{"formula": "bare Mo(110)", "case": "surface Mo atom (bonded to H and 10 Mo; level with the adsorbate-free surface's top heavy atom; one of 2 alike) beside the adsorbed product of the step B2H6 → H* + B2H5* (B2H6 dissociates at its B-H bond), coverage 0.89 per nm²", "xc": "RPBE ΔSCF on r2SCAN+rVV10 geometries", "remark": "its lab check passed, but had no case like this; the product may have lower forms", "Mo 3d5/2 core-level binding energy relative to EF (calibrated against one experimental peak) [eV]": 227.71, "molybdenum 3d5/2 core-electron binding energy shift (ΔCEBE) from the same level in the substrate [eV]": -0.18}